r²SCAN run on ordered MgS0.5Se0.25Te0.25 (space group P3m1) finished: calculated band gap = 2.06 eV